InBN2 [Cm, No. 8] / r2SCAN / electron effective mass: 0.21 m_0
ScPb2TaO6 [Pmm2], -3% uniaxial strain along [100], other dimensions held / PBE / electron effective mass: 0.34 m_0
InS [C2/m], +1% biaxial strain in the (001) plane / PBE+D3(BJ) / electron effective mass: 0.26 m_0 [experimental value: unstrained InS (orthorhombic, Pnnm): electron mass = 0.4 m_e]
ordered Cd0.75Zn0.25Te [Cm, No. 8], biaxially strained by -1.5% in the (001) plane / GLLB-SC / electron effective mass: 0.09 m_0
ordered AlSe0.875S0.125 [Pm, No. 6] / LDA (remark: doubtful) / electron effective mass: 0.40 m_0
RbLiCu2Te2 [P-3m1] / PBEsol (remark: doubtful) / electron effective mass: 0.13 m_0
Pb2ZrGeN4 [Cm], at 5 GPa / PBEsol / electron effective mass: 0.49 m_0
InGa5P3As3 [P3m1, No. 156], under 3 GPa / PBEsol / electron effective mass: 0.05 m_0
GeSi2 [Imma, No. 74], under 1.5 GPa / LDA (remark: doubtful) / electron effective mass: 0.33 m_0
ScCdInO4 [Imma], +3% uniaxial strain along [100], other dimensions held / r2SCAN / electron effective mass: 0.27 m_0
MoSSe, sheet / GFN1-xTB (tight binding) / electron effective mass: 0.56 m_0
PbGe4Se3Te2 [R3m, No. 160], biaxially strained by +1.2% in the (0001) plane / optB88-vdW / electron effective mass: 0.23 m_0
InGaO3 [Cm], +1% uniaxial strain along [001] / LDA / electron effective mass: 0.18 m_0
Au2PbS3 [Cc, No. 9], uniaxial strain ε = -0.5% along [010] / optB86b-vdW / electron effective mass: 0.36 m_0
RuSbS [P2_1/c, No. 14] / GLLB-SC / electron effective mass: 1.63 m_0
MgCo2O3 [P3m1, No. 156] / mBJ / electron effective mass: 0.40 m_0
ordered ZnTe0.75S0.25 [P-43m, No. 215], (001) biaxial strain, ε_∥ = -2.4%, ε_⊥ = 0 / rSCAN / electron effective mass: 0.26 m_0
MgIn2H8 [P-3m1] / LDA / electron effective mass: 0.62 m_0
SnGeSi4N8 [R3m, No. 160] / rSCAN / electron effective mass: 0.30 m_0
Ba2SnZrO6 [P4/mmm] / SCAN / electron effective mass: 0.32 m_0
Mo4Se7S, sheet, +2% biaxial strain in its plane / MS2 / electron effective mass: 0.46 m_0
Pb3STe2 [I4/mmm, No. 139], (001) biaxial strain, ε_∥ = +1.6%, ε_⊥ = 0 / r2SCAN / electron effective mass: 0.21 m_0
ordered MoS1.5Te0.5 [Imm2, No. 44], (010) biaxial strain, ε_∥ = +2.25%, ε_⊥ = 0 / PBE+D3(BJ) (remark: doubtful: the gap is so narrow that the bands may be inverted) / electron effective mass: 0.58 m_0
Li2CdSiO4 [C2221], +1.5% uniaxial strain along [001] / SCAN / electron effective mass: 0.48 m_0
Sr2TiSnO6 [Fm-3m, No. 225] / vdW-DF-C09 / electron effective mass: 0.46 m_0
h-WO3 [P6/mmm, No. 191], uniaxial strain ε = +3% along [1-100] / PBEsol / electron effective mass: 0.25 m_0 [experimental value: unstrained WO3 (P21/c): electron mass = 0.9 m_e (298 K, approximate value)]
Li2TaNbO6 [Fm-3m, No. 225] / revTPSS / electron effective mass: 0.40 m_0
CdF2, nanosheet, uniaxial strain ε_xx = +3.2%, x ∥ shortest lattice vector / PBE / electron effective mass: 0.55 m_0
PbCaTiZrO6 [F-43m, No. 216] / TPSS (remark: doubtful) / electron effective mass: 0.67 m_0
Sc5B2N7 [R3m] / LDA / electron effective mass: 2.15 m_0
chalcopyrite ZnSnP2 [I-42d] / PBE / electron effective mass: 0.06 m_0
ordered Ga0.4Al0.6As [R3m, No. 160] / PBE / electron effective mass: 0.06 m_0